Computed values

[r2SCAN+rVV10] MgCp2 adsorbed on fluorinated monoclinic HfO2(-111), with 18.3 F per nm², molecular adsorption, coverage 0.76 nm⁻² (remark: partly dissociated, with a bond stretched by over 18%; the surface is metastable, as it has a lower form; a bond of the surface opens): Bader net charge on the adsorbed molecule or its fragments = 0.38 e, VL shift upon adsorption = -1.29 eV
[r2SCAN] LiNbO3-type LiTaO3, point defect Ru_{Li}: nearest-neighbour distance d_NN of Ru (neighbour: O), charge +5 = 1.84 Å, off-center displacement of Ru (charge state +5) = 0.22 Å, nearest-neighbour distance d_NN of Ru (neighbour: O), charge +4 = 1.94 Å, off-center displacement of Ru (charge state +4) = 0.23 Å, nearest-neighbour distance d_NN of Ru (neighbour: O), charge +3 = 1.97 Å, off-center displacement of Ru (charge state +3) = 0.27 Å
[ωB97M(2)//PBE0-D3(BJ)] gas-phase reaction Si2H6 → SiH3SiH2 + H (remark: not checked against measurements): reaction enthalpy at 298 K = 374.3 kJ mol⁻¹
[RPBE//rev-vdW-DF2] Ni(Me-amd)2 adsorbed on Al/Ni-terminated NiAl(110) precovered with 4.9 CN per nm², 1.64 nm² cell, Me-amd: N,N'-dimethylacetamidinate (remark: the same calculation in rev-vdW-DF2 missed its lab check on clean surfaces): adsorption energy ΔE_ads (exothermic negative) = 0.30 eV